Calculated properties

With r²SCAN+rVV10//rev-vdW-DF2, we obtain for Al(CH3)Br* dissociation to Al(CH3)* + Br* at the (111) surface of molybdenum (remark: the same calculation in rev-vdW-DF2 missed its lab check) an activation barrier from the adsorbed reactant of 0.16 eV.
Calculations on the reaction BHOH* → BOH* + H* on Ru(0001) with optB88-vdW//rev-vdW-DF2 (remark: the same calculation in rev-vdW-DF2 missed its lab check; a bond is so stretched that an adsorbate may be little more than its pieces) yield an activation barrier from the adsorbed reactant of 0.00 eV.
Calculations on SiH4* dissociation into SiH3* and H* on the Si-terminated (112) surface of tetragonal MoSi2 with 12.1 preadsorbed O atoms per nm² (cell cross-section 1.24 nm^2) with optB88-vdW//rev-vdW-DF2 (remark: the same calculation in rev-vdW-DF2 missed its lab check on clean surfaces' barriers; the surface itself rearranges; the layer has a lower arrangement that the search missed; the barrier may be too high, as the path starts above the reactants' lowest state; the layer rearranges into a higher form than its reference, and a lower one may exist; may include a further rebuilding of the surface) yield an activation barrier from the adsorbed reactant of 1.52 eV and a reverse activation barrier from the separately adsorbed products of 1.28 eV.
Calculations on CNH2(a) → NH2(a) + C(a), TiN(100), N/Ti termination with RPBE//rev-vdW-DF2 yield an activation barrier from the adsorbed reactant of 0.76 eV.
With r²SCAN+rVV10//rev-vdW-DF2, we obtain for the reaction Ir(cyclo[C(CHCH3)CHCHCHCH])(cod)* → Ir(cod)* + cyclo[C(CHCH3)CHCHCHCH]* on Ir(211) (cod: 1,5-cyclooctadiene) (remark: the same calculation in rev-vdW-DF2 missed its lab check; the barrier may be far too high, as the path may not begin at the reactant's lowest pose) an activation barrier from the adsorbed reactant of 0.67 eV.
With optB88-vdW//rev-vdW-DF2, we obtain for the formation of SiHBr2* and an adsorbed bromine atom from SiHBr3* on silicon-terminated C49-type TiSi2(021) (Miller indices for a < c < b) (remark: the same calculation in rev-vdW-DF2 missed its lab check; the saddle is mainly another motion than the bond's breaking; further bonds break past the saddle) an activation barrier from the adsorbed reactant of 0.22 eV and an energy of the transition state relative to the gas-phase reactant of -0.32 eV.
Calculations on CH3C(CH2)OH* dissociation to CH3C(CH)OH* + H* at the (211) surface of rhodium with r²SCAN+rVV10//rev-vdW-DF2 (remark: the same calculation in rev-vdW-DF2 missed its lab check; the slab's lower magnetic state isn't used) yield an activation barrier from the adsorbed reactant of 0.47 eV and an energy of the transition state relative to the gas-phase reactant of -1.62 eV.
With RPBE//rev-vdW-DF2, we obtain for the reaction AlF2I* → AlF2* + I* on Al-terminated Al3Ti(110) an activation barrier from the adsorbed reactant of 0.22 eV and an energy of the transition state relative to the gas-phase reactant of -1.31 eV.
Calculations on AlHCl2* dissociation to AlHCl* + Cl* at the (111) surface of nickel with r²SCAN+rVV10//rev-vdW-DF2 (remark: the same calculation in rev-vdW-DF2 missed its lab check; DFT didn't follow the whole path) yield an activation barrier from the adsorbed reactant of 0.01 eV and an energy of the transition state relative to the gas-phase reactant of -2.12 eV.
With optB88-vdW//rev-vdW-DF2, we obtain for the reaction Mo(NH2)Cl4* → MoCl4* + NH2* on Mo/N-terminated β-Mo2N(001) (remark: the same calculation in rev-vdW-DF2 missed its lab check) an activation barrier from the adsorbed reactant of 0.82 eV.
Calculations on the reaction SiOC(CH3)(CHC(CH3)(O))* → acac* + Si* on Ni/Si-terminated NiSi(010) (axes b < a < c) (acac: acetylacetonate) with rev-vdW-DF2 (remark: this method missed its lab check) yield an activation barrier from the adsorbed reactant of 0.90 eV.
With optB88-vdW//rev-vdW-DF2, we obtain for CCCCC(ads) → CCCC(ads) + C(ads) on θ-CuAl2(001) with Al termination (remark: the same calculation in rev-vdW-DF2 missed its lab check; the surface itself rearranges) an activation barrier from the adsorbed reactant of 1.74 eV.
With r²SCAN+rVV10//rev-vdW-DF2, we obtain for the reaction Co(CH3N(CH3)CH2CHN(CH3)CH3)* → Co* + CH3N(CH3)CH2CHN(CH3)CH3* on Al/Co-terminated CoAl(110) (remark: the same calculation in rev-vdW-DF2 missed its lab check; the energy of spin polarization is rev-vdW-DF2's; may be too high, as its change with spin is borrowed; the slab's lower magnetic state isn't used) an activation barrier from the adsorbed reactant of 1.40 eV.